First-principles data

crystal, symmetry, system, method, remark, EA [eV], experimental value
rhombohedral As1 Hg1 Sb1 (112̄0), R3m, 9.7 Å film, TM, -, 3.98, -
rhombohedral BSe (boron monoselenide), R3̄m, "2D sheet, 2 layers", HSE06+D3(BJ), -, 2.55, -
Tl2ReCl6, Fm-3m, "(111) surface, 11.2 Å film", DFT (PBEsol), not the ground state, 4.89, -
KCaAs, P4/nmm, "(100) surface, 5.1 Å film", hybrid DFT (HSE06), -, 1.61, -
Ga5N2PAs2, R3m, "(11-20) surface, 3.6 Å film", DFT (PBEsol), -, 3.60, -
K3LaBr6, R-3, "(11-20) surface, 8.2 Å film", rev-vdW-DF2, -, 2.24, -
arsenopyrite-type rhodium diphosphide (100), P2₁/c, 15.8 Å film, HISS, -, 5.33, -
monoclinic Mo1 Re1 S4, Cm, "2D sheet, 1 layer", r²SCAN+D3(BJ), -, 4.43, -
monoclinic S4 Sn1 V1 (001), P2₁/c, 6.2 Å film, DFT-LDA, -, 4.81, -
rhombohedral KTaO₃ (KTO), R3̄, "(101̄1)-oriented surface, 13.6 Å film", r²SCAN+SOC, -, 1.30, -
orthorhombic ZnO (zinc(II) oxide), Pnma, "(001)-oriented surface, 7.8 Å film", HLE16, -, 3.52, ZnO (P63mc): electron affinity 4.3 eV (quoted as conduction band energy)
monoclinic Si (silicon), P2₁/m, "(010)-oriented surface, 11.5 Å film, hydrogen-capped", WC, -, 3.41, -
monoclinic Br6 Ca2 Mn1, C2/m, "2D sheet, 1 layer", r²SCAN+rVV10, -, 3.66, -
tetragonal Ga2 Hg1 Po4 (101), I4̄2m, 16.5 Å film, HISS+SOC, -, 4.08, -
orthorhombic Ir1 S1 Sb1 (010), Pca2₁, 12.0 Å film, r²SCAN+rVV10, -, 4.64, -
orthorhombic Li₂SiO₃ (lithium metasilicate), Cmc2₁, "(110)-oriented surface, 14.0 Å film", PBE0@PBE, -, 0.86, -
orthorhombic Co2 Ni1 Rb2 S4 (110), Fmmm, 7.3 Å film, DFT (r2SCAN), -, 3.46, -
shcherbinaite (vanadium(V) oxide), -, "(100)-oriented surface, 5.3 Å film", vdW-DF3-opt2, -, 5.97, V2O5 (Pmmn): electron affinity 6.46 eV
monoclinic Mo2 Se3 Te1, P2/m, "2D sheet, 2 layers", HSE12s, -, 3.62, -
Cs2AgNbS4, Fddd, "(010) surface, 14.1 Å film", DFT (r2SCAN), -, 2.78, -
hexagonal B1 C1 Na1 (112̄0), P6₃/mmc, 8.4 Å film, HLE17, -, 1.88, -
orthorhombic KCuO₂ (potassium cuprate(III)), Cmcm, "(100)-oriented surface, 11.2 Å film", GAM, -, 3.52, -
orthorhombic Cd2 Se1 Te2 Zn1 (010), Cmc2₁, 3.8 Å film, hybrid DFT (HSE06), -, 3.26, -
trigonal Ge1 Hg1 S1 (112̄0), P3m1, 10.7 Å film, DFT (r2SCAN), -, 4.16, -
Sr2MnO3F, P4/nmm, "(100) surface, 5.7 Å film", hybrid DFT (HSE06), not the ground state; doubtful, 2.45, -
SrTeO4, P2/c, "(010) surface, 6.0 Å film", DFT (r2SCAN), -, 3.07, -
SrW2O6, C2/m, "(010) surface, 4.4 Å film", v2-sregTM, -, 3.85, -
ilmenite-type magnesium metagermanate (101̄1), -, 4.1 Å film, hybrid DFT (HSE06), -, 1.94, -
InAl3P3As, Cm, "(010) surface, 9.9 Å film", N12-SX, -, 4.21, -
monoclinic Mg1 Pb4 Se5 (100), C2/m, 12.2 Å film, HISS+SOC, -, 3.65, -
tetragonal Na2 P1 S4 Tl1 (100), I4̄2m, 14.1 Å film, SOGGA, -, 3.17, -
monoclinic K1 S1 Tl1 (100), P2₁/m, 22.2 Å film, DFT-LDA, -, 2.23, -